Simulation summary

* Si(100)-(2×1), with one H on each dimer atom, etch step (*Ge)2(*GeH)SiH + HCl(g) → (*Ge)(*GeH)SiHCl + *GeH (HCl breaking the Si-Ge back bond; Ge in place of three of the site's Si neighbours), 1.18 nm² cell: RPBE//r²SCAN+rVV10 (remark: not checked against measurements) adsorption energy before reaction (negative if bound) 0.14 eV, reaction energy (from the separated reactants to the product, at the best site found) 0.30 eV